hybrid DFT (HSE06) predicts that interstitial hydrogen near the interface between amorphous HfO₂ and the underlying amorphous In₂O₃ (6.8 Å from interface 2 in a-In₂O₃, bonded to 1 O for q = +1 and to 2 In for q = -1) (remark: one site in one model; one charge is only metastable; not converged with the cell's size; this method missed its lab check) has an ε(+1/0) − E_VBM, a-In₂O₃ of 5.95 eV, a CTL (+1/0) depth below the a-In₂O₃ CBM of -3.91 eV, an ε(+1/0) − E_VBM, a-HfO₂ of 6.06 eV and a CTL (+1/0) depth below the a-HfO₂ CBM of -0.50 eV.